We ran r2SCAN on interstitial As in rutile MgF2 [P42/mnm] (remark: the spin is unsure; a lower state may be missing) and found that its number of unpaired spins in charge state -2 is 1, its number of unpaired spins in charge state -3 is 0.0, its As local moment for q = +2 (PAW sphere) is 0.46 μB, its As local moment for q = 0 (PAW sphere) is 0.41 μB and its As local moment for q = -2 (PAW sphere) is 0.37 μB.

When Cr in an interstitial position (Cr(i)) in tetragonal germanium dioxide is calculated with r2SCAN (remark: a lower state may be missing), the number of unpaired spins in charge state +3 is 3, the number of unpaired spins in charge state +2 is 2, the Cr local moment for q = +3 (PAW sphere) is 2.58 μB and the Cr local moment for q = +2 (PAW sphere) is 2.00 μB.

We ran r2SCAN on F substituting for O (F(O)) in monoclinic hafnium oxide [P2_1/c] (on the 4e site with 3 Hf + 1 O neighbours at a mean 2.19 Å) and found that its number of unpaired spins in charge state +1 is 0.0, its number of unpaired spins in charge state 0 is 1 and its number of unpaired spins in charge state -1 is 0.0.

When interstitial N in alpha-Al2O3 [R-3c] is calculated with r2SCAN (remark: the spin is unsure; a lower state may be missing), the number of unpaired spins in charge state +3 is 0.0, the number of unpaired spins in charge state +1 is 2, the number of unpaired spins in charge state 0 is 1, the number of unpaired spins in charge state -1 is 0.0, the N local moment for q = +1 (PAW sphere) is 0.74 μB and the N local moment for q = 0 (PAW sphere) is 0.51 μB.